First-principles data

When the reaction [C6H5FN]* + MoCl5 → Cl* + [C6H5FN]MoCl4* at a full inhibitor layer of FC6H4NH2 (bound by FC6H4NH2 → C6H5NF* + ½ H2; 2.7 per nm²) on bare W(110) slab (1.48 nm² cell, gas at 10 Pa) is calculated with transition-state theory on rev-vdW-DF2//r2SCAN+rVV10 (remark: not checked against measurements; each molecule is taken to wait as the bound ion; from a constrained structure, not a true saddle; the adsorbed precursor is ionized, so this holds only at about one per cell; the product can fall back, so it assumes a further step that takes 1 s; with estimated vibrations), the log10(net TOF / s⁻¹) at 250 °C, without competing reactions is -0.7, the log10(net TOF / s⁻¹) at 400 °C, without competing reactions is -3.7 and the log10(net TOF / s⁻¹) at 550 °C, without competing reactions is -5.7.

We ran rev-vdW-DF2//r2SCAN+rVV10 on the reaction [C8H17S]* + Mo(CO)6 → [C8H17S]Mo(CO)5* + CO at a full inhibitor layer of 1-octanethiol (bound by OctSH → C8H17S* + ½ H2; 5.6 per nm²), less one molecule per cell, on clean TiN(100) (1.78 nm² cell) (remark: not checked against measurements; from a constrained structure, not a true saddle; its electronic state is in doubt; the reference layer relaxed to a lower form) and found that its reaction barrier from the adsorbed state is 3.48 eV.

We ran r2SCAN+rVV10 on methoxo(methyl)bis(methylcyclopentadienyl)hafnium adsorbed on amorphous SiO₂ after drying, with exposed, strained Si and a free OH coverage of 1.4 per nm² (1.45 nm² cell) (remark: one patch of a glass that a learned potential made; the slab has a lower form) and found that its dipole moment change per cell upon adsorption (positive end outward = positive) is 0.40 e Å, its ZPE correction to the adsorption energy is 0.16 eV and its ΔS_ads (harmonic, 250 °C, 1 bar) is -268 J/(mol K).

We ran rev-vdW-DF2//r2SCAN+rVV10 on the reaction MoO2Cl2 → MoO2Cl* + Cl* at a full inhibitor layer of butanethiol (bound by BuSH → C4H9S* + ½ H2; 7.0 per nm²), less one molecule per cell, on bare Rh(111) slab (0.99 nm² cell) (remark: not checked against measurements; its electronic state is in doubt; r2SCAN+rVV10's magnetism here may be an artefact; the reference layer relaxed to a lower form) and found that its apparent activation energy relative to the separated reactants is 1.22 eV, its reaction barrier from the adsorbed state is 1.84 eV and its final-state energy with products adsorbed, relative to reactants at infinite separation is 1.23 eV.

We ran r2SCAN+rVV10 on the reaction Si-H* + HfCp(NMe2)3 → Si-NMe2* + HfH(C5H5)(NMe2)2 (HfCp(NMe2)3 = (cyclopentadienyl)tris(dimethylamido)hafnium) on (0001)-oriented β-Si₃N₄ surface exposing 6.0 Si-H sites/nm² and 6.0 NH sites/nm² (1.50 nm² cell) and found that its dTS(Si–N) of the bond formed in the reaction is 1.93 Å, its dTS(Hf–H) of the bond formed in the reaction is 2.12 Å, its dTS(Si–H) of the bond cleaved in the reaction is 2.11 Å and its lower limit on the imaginary-mode wavenumber at the TS is 238 cm^-1.

When the reaction Ru(acac)2(CO)2 → Ru(acac)(CO)2* + acac* (Ru(acac)2(CO)2 = bis(acetylacetonato)dicarbonylruthenium) at a full inhibitor layer of butanethiol (bound by BuSH → C4H9S* + ½ H2; 5.7 per nm²), less one molecule per cell, on bare Ru(0001) slab (1.57 nm² cell) is calculated with r2SCAN+rVV10 (remark: not checked against measurements; from a constrained structure, not a true saddle), the apparent activation energy relative to the separated reactants is 3.39 eV, the reaction barrier from the adsorbed state is 4.15 eV and the shift of the transition-state energy by the inhibitor, inhibited less uninhibited surface, each at its best site is 6.88 eV.

We ran transition-state theory on r2SCAN+rVV10 on Hf(NO3)4 adsorbed on a full inhibitor layer of aniline (bound by aniline + OH* → C6H6N* + H2O; 4.2 per nm²), less one molecule per cell, on amorphous HfO₂ with 6.7 OH/nm² (1.19 nm² cell) (remark: not checked against measurements; one patch of a glass that a learned potential made; with estimated vibrations) and found that its activation energy for molecular desorption from the Arrhenius equation at 250 °C is 0.71 eV, its base-10 logarithm of the Arrhenius A factor for non-dissociative desorption in s⁻¹ at 250 °C is 17.7, its common logarithm of k_des in s⁻¹ for the molecularly adsorbed species leaving intact at 150 °C is 9.2, its common logarithm of k_des in s⁻¹ for the molecularly adsorbed species leaving intact at 250 °C is 10.8 and its common logarithm of k_des in s⁻¹ for the molecularly adsorbed species leaving intact at 350 °C is 11.9.

When MoCl5 adsorbed on bare Cu(110) slab (1.08 nm² cell) is calculated with transition-state theory on rev-vdW-DF2//r2SCAN+rVV10 (remark: this method missed its lab check on desorption), the activation energy for molecular desorption from the Arrhenius equation at 250 °C is 3.73 eV, the common logarithm of k_des in s⁻¹ for the molecularly adsorbed species leaving intact at 150 °C is -26.4, the common logarithm of k_des in s⁻¹ for the molecularly adsorbed species leaving intact at 250 °C is -17.9, the common logarithm of k_des in s⁻¹ for the molecularly adsorbed species leaving intact at 350 °C is -12.1 and the common logarithm of k_des in s⁻¹ for the molecularly adsorbed species leaving intact at 450 °C is -8.0.

We ran HSE06-D3(BJ)//r2SCAN+rVV10 on the reaction MoF6 → MoF5* + F* at a full inhibitor layer of ethanol (bound by EtOH + OH* → C2H5O* + H2O; 5.4 per nm²), less one molecule per cell, on amorphous Al2O3 with 7.2 OH per nm² (1.11 nm² cell) (remark: not checked against measurements; one patch of a glass that a learned potential made; the inhibitors move aside, over an unknown barrier; the slab has a lower form) and found that its shift of the transition-state energy by the inhibitor, inhibited less uninhibited surface, each at its best site is 1.69 eV.

When the reaction HfCp(NMe2)3 → Hf(C5H5)(NMe2)2* + NMe2* (with further changes of bonds; HfCp(NMe2)3 = (cyclopentadienyl)tris(dimethylamido)hafnium) on clean NiSi(010) (Pnma setting, b the shortest axis) (1.13 nm² cell) is calculated with optB88-vdW//r2SCAN+rVV10 (remark: r2SCAN+rVV10 missed its lab check on barriers; crowded by its periodic images; the slab has a lower form), the reaction barrier from the adsorbed state is 0.13 eV and the apparent activation energy relative to the separated reactants is -1.74 eV.

We ran transition-state theory on rev-vdW-DF2//r2SCAN+rVV10 on the reaction MoO2Cl2 → MoO2Cl* + Cl* at a full inhibitor layer of (dimethylamino)dimethyl(3,3,3-trifluoropropyl)silane (bound by SiMe2(C2H4CF3)(NMe2) → SiC7H15NF3* + ½ H2; 2.0 per nm²), less one molecule per cell, on bare Mo(110) slab (1.54 nm² cell, gas at 10 Pa) (remark: not checked against measurements; the product can fall back, so it assumes a further step that takes 1 s; with estimated vibrations) and found that its log10(net TOF / s⁻¹) at 250 °C, without competing reactions is -1.8, its log10(net TOF / s⁻¹) at 400 °C, without competing reactions is -1.4 and its log10(net TOF / s⁻¹) at 550 °C, without competing reactions is -1.2.

When bis(ethylcyclopentadienyl)ruthenium adsorbed on a full inhibitor layer of butanethiol (bound by BuSH + OH* → C4H9S* + H2O; 4.1 per nm²) on amorphous MoO3 with 4.1 OH per nm² (a model of molybdenum's native oxide) (1.46 nm² cell, gas at 10 Pa) is calculated with transition-state theory on HSE06-D3(BJ)//r2SCAN+rVV10 (remark: not checked against measurements; one patch of a glass that a learned potential made; with estimated vibrations), the log10 θeq of the intact molecule at 250 °C, neglecting reactions is -6.1.

We ran transition-state theory on r2SCAN+rVV10 on the reaction Si-H* + MoOCl4 → Si-Cl* + MoHOCl3 on Si(100)-(2×1), with one H on each dimer atom (1.18 nm² cell, gas at 10 Pa) (remark: this method missed its lab check on sticking probabilities) and found that its log kb (base 10, backward reaction, s⁻¹) at 250 °C is 5.9 and its log10 of the reactive sticking probability at 250 °C is -6.2.